Simulation summary

orthorhombic Fe2Co3Ni3 [Pmmm], (001) biaxial strain, ε = +1.5%
functional: DFT-PBEsol
atomic volume: 10.7 A^3/atom

triclinic HfZr3O8 [P1], uniaxially strained by -3% along [001]
functional: MACE-MPA-0+D3(BJ) (machine-learned potential)
E(ε) − E(0): 5.381 meV atom⁻¹
stress along the uniaxial loading direction (positive for tension): -4.736 GPa